DFT results

At the DFT-r2SCAN level, Y2Tl3 in P4/m shows a cell volume per atom of 27 Å³ per atom.